Calculated properties

PET-MAD-S 1.6 (machine-learned potential) predicts that rock-salt HfC (-2% uniaxial strain along [001]) has a strain energy Es of 7.698 meV/atom and a uniaxial tensile stress (negative in compression) of -10.23 GPa. rev-vdW-DF2 predicts that ZnPbO₂ in P4mm (-0.8% uniaxial strain along [110]) has a strain energy Es of 0.554 meV/atom and a uniaxial tensile stress (negative in compression) of -1.350 GPa.